First-principles data

[DFT-HSE06] indium gallium telluride InGaTe2 [I4/mcm], -0.5% uniaxial strain parallel to [100]: volume = 30.6 Å³ per atom
[DFT-r2SCAN] GaAlPSb [Pmm2], +1% equibiaxial strain in (010): volume = 24.9 Å³ per atom
[HSEsol+SOC] intermetallic ScRhPtPd [Pmmm]: volume = 14.9 Å³ per atom
[MACE-MPA-0 (machine-learned potential)] GeSn4S5 [R-3m]: volume = 24.1 Å³ per atom